First-principles data

Compound, System, Method, Remark, "Eb(H) referenced to H interstitial 4.1 Å inside a-SiO2, bound > 0, EF = midgap of a-InGaZnO4 [eV]"
"C substituting for O, with H added, near the a-SiO2/a-InGaZnO4 interface", at a depth of 1.2 Å in amorphous SiO2 from interface 1, r2SCAN meta-GGA, one site in one model; includes a wider rearrangement of the stack; an unsure charge correction; the passivant doesn't stay bonded at the defect; not checked against measurements, 0.31